compound & space group & functional & remark & result \\
\hline
MnFeNi$_4$Ga$_2$ & P4/mmm & DFT-PBEsol & without LO-TO splitting & maximum zone-center phonon frequency (no LO-TO splitting) 288 cm⁻¹ \\
MgPd4Ag4 & I4/mmm & PET-OMat-S (machine-learned potential) & - & bulk modulus B 113 GPa \\
NiCu2 & P-3m1 & mBEEF & - & average DOS within approximately ±0.2 eV of the Fermi level 0.577 states/eV per atom; mean Fermi velocity ⟨v$_F$⟩ 4.975 10⁵ m/s \\
MgCdHg$_4$Se$_2$Te$_4$ & C2 & BEEF-vdW & doubtful: it includes the strain energy of another functional's geometry & E$_f$ -0.21 eV/atom \\